[vdW-DF3-opt2] Ge3Pt2Si (Pm): volume per atom = 17.4 Å³/atom
[PBEsol] CuZn3 (I4/mmm): volume per atom = 12.9 Å³/atom
[PBEsol] Ag3CuGe2Se2Te4 (P1): volume per atom = 27.4 Å³/atom
[r2SCAN] Br6KNaPb2 (R3): volume per atom = 36.1 Å³/atom